First-principles data

## non-crystalline Ga-Zn oxide of metal composition Ga:Zn = 2:1, Ga atom (neighbours O at 1.84, 1.85 and 1.97 Å; H at 1.56 Å; nearest metal Zn at 3.06 Å; 1.56 Å from the defect) at interstitial H (charge -1; as H on metal; nearest metals Ga at 1.6 Å, Ga at 2.0 Å, Ga at 2.5 Å, Ga at 3.1 Å and Zn at 3.4 Å)
LAK ΔSCF on r2SCAN geometries results
remark: not checked against measurements; a learned potential made the glass; usually not the lowest form at this charge; without the cell's charged background, about 0.2 eV higher per unit of positive charge
Ga 2p core-level shift (CLS) from the mean Ga binding energy in the pristine film: 0.27 eV

## amorphous In-Ga-Zn oxide (In:Ga:Zn = 2:3:1), Ga atom (neighbours O at 1.82, 1.82, 1.90 and 1.92 Å; nearest metal Ga at 2.65 Å; 3.52 Å from the defect) at an O vacancy (charge +2; the missing O was bonded to 2 Ga and 1 Zn; nearest metals Ga at 2.0 Å, Zn at 2.1 Å, Zn at 2.7 Å, Ga at 3.2 Å and Ga at 3.2 Å)
LAK ΔSCF on r2SCAN geometries results
remark: not checked against measurements; a learned potential made the glass; includes a lasting rearrangement of the glass; without the cell's charged background, about 0.2 eV higher per unit of positive charge
Ga 2p core-level shift (CLS) from the mean Ga binding energy in the pristine film: 0.76 eV